Computed values

Crystal & Symmetry & Theory & Result \\
\hline
Ba3SrSn2O8 & Cm & SevenNet-l3i5 (machine-learned potential) & Γ-point frequency of the computational cell's topmost phonon branch 667.2 cm-1; E$_{mix}$ (ref. Sr$_{2}$SnO$_{4}$ and Ba$_{2}$SnO$_{4}$, both Cmce) 11.19 meV per atom \\
InAl$_{3}$Te$_{2}$S$_{2}$ & Cm & GW (G0W0@r²SCAN) & calculated band gap 0.67 eV \\